First-principles data

Formula	Symmetry	Case	Functional	Result
tetragonal Al2CO	#115	-1% equibiaxial strain in (001)	DFT-HSE06	calculated lowest direct bandgap 2.211 eV
tetragonal Tl2CaSiSe4	#121	-	BEEF-vdW	enthalpy of formation -0.84 eV atom⁻¹
monoclinic Zn2Be2Se3S	#8	-	DFT-PBEsol	calculated bandgap energy 2.42 eV
VP2	C2/m	-	DFT-PBEsol	compression modulus 168 GPa